Computed values

With rev-vdW-DF2, we obtain for the band of the O-H stretch of hydrogen-bonded OH bonded to Si (2 modes per cell) at the reacting site before the step Hf-O-H* + SiH(NMe2)3 → Hf-O-SiH(NMe2)2* + HNMe2 (earlier: HfCl4 binds at O-H and loses Cl as HCl, then H2O replaces the grafted group's Cl with OH, releasing HCl (three times)) on α-cristobalite SiO2(101) with 4.9 single silanols per nm² (1.6 nm² cell) (remark: such values missed their lab check in r2SCAN+rVV10) a harmonic wavenumber (intensity-weighted mean) of 3206 cm-1.